Calculated properties

At the SCAN level, cesium titanium fluoride (Cs2TiF6) [Fm-3m, No. 225] shows a median energy of the optical transitions of 12.96 eV.
According to HSE06, BeTe [P42/mnm] has a median energy of the optical transitions of 6.006 eV.